Hf2HgC (space group R-3m) | DFT-r2SCAN | shear modulus 65 GPa | Young's modulus 170 GPa
Sc3B4S (space group R-3m) | DFT-r2SCAN | shear modulus 146 GPa | Young's modulus 338 GPa
barium zirconium titanium oxide Ba7Zr6TiO21 (space group R-3) | DFT-r2SCAN | shear modulus 102 GPa | Young's modulus 253 GPa
ruthenium triiodide (space group Pmmn) | r2SCAN+rVV10 | shear modulus 8 GPa | Young's modulus 20 GPa